Simulation summary

formula	system	functional	remark	result
adsorbed iridium cluster of 6 atoms on clean monoclinic ZrO<sub>2</sub>(-111)	lowest form found, unreacted with the surface	rev-vdW-DF2	the same calculation in r2SCAN+rVV10 missed its lab check	excess energy per atom relative to the bulk metal 2.36 eV; E<sub>b</sub>/n relative to isolated gas-phase atoms (positive = bound) 5.35 eV
Pd_6 on clean RuO<sub>2</sub>(110)	lowest form found, unreacted with the surface	RPBE	the same calculation in r2SCAN+rVV10 missed its lab check; the slab's magnetism may be an artefact; this method wrongly makes the bulk metal magnetic	excess energy per atom relative to the bulk metal 0.84 eV
4-atom ruthenium cluster adsorbed on the α-cristobalite SiO<sub>2</sub>(101) surface bearing 2.4 trimethylsiloxy and 2.4 OH groups per nm²	lowest form found, unreacted with the surface	r2SCAN+rVV10	this method missed its lab check; may include a change of the surface itself; an atom lies within the surface; the flat form isn't level	excess energy per atom relative to the bulk metal 3.53 eV; E<sub>b</sub>/n relative to isolated gas-phase atoms (positive = bound) 3.14 eV
Ru_2 supported on CH<sub>3</sub>-passivated Si(111), every top-layer Si atom capped by a single CH<sub>3</sub>	lowest form found, unreacted with the surface	r2SCAN+rVV10	this method missed its lab check; an atom lies within the surface; the lowest form lies wholly beneath the top layer; the flat form isn't level	excess energy per atom relative to the bulk metal 1.46 eV; E<sub>b</sub>/n relative to isolated gas-phase atoms (positive = bound) 5.21 eV
a 3-atom Pd cluster on TiN(111), with a full layer of O in the places of the next N	lowest form found, unreacted with the surface	r2SCAN+rVV10	this method missed its lab check; this method wrongly makes the bulk metal magnetic; an idealized termination	excess energy per atom relative to the bulk metal 2.27 eV
a 4-atom Pd cluster on monolayer 1T-HfS2	lowest form found, unreacted with the surface	r2SCAN+rVV10	this method missed its lab check; this method wrongly makes the bulk metal magnetic	excess energy per atom relative to the bulk metal 1.03 eV
adsorbed cobalt cluster of 2 atoms on clean monoclinic WO<sub>3</sub>(001)	lowest form found, unreacted with the surface	r2SCAN+rVV10	this method missed its lab check; an atom lies within the surface; the reference is hcp Co, though this method puts fcc lower	excess energy per atom relative to the bulk metal 1.14 eV
a 5-atom Zn cluster on bare β-Si3N4(0001)	lowest form found, unreacted with the surface	r2SCAN+rVV10	this method missed its lab check; the surface is metastable, as it has a lower form	excess energy per atom relative to the bulk metal -0.37 eV; E<sub>b</sub>/n relative to isolated gas-phase atoms (positive = bound) 2.06 eV; fragmentation energy, N → 3 + 2 atoms, both fragments adsorbed -0.36 eV
Fe_3 cluster adsorbed on a freestanding MoS<sub>2</sub> monolayer with a top-side S vacancy concentration of 1/16	lowest form found, unreacted with the surface	r2SCAN+rVV10	this method missed its lab check; rests on an intact structure that is metastable against reacting with the surface	excess energy per atom relative to the bulk metal 1.54 eV; E<sub>b</sub>/n relative to isolated gas-phase atoms (positive = bound) 3.35 eV
Co_5 on clean IrO<sub>2</sub>(110)	lowest form found, unreacted with the surface	r2SCAN+rVV10	this method missed its lab check; may include a change of the surface itself; the thin slab distorts; the reference is hcp Co, though this method puts fcc lower	excess energy per atom relative to the bulk metal 0.42 eV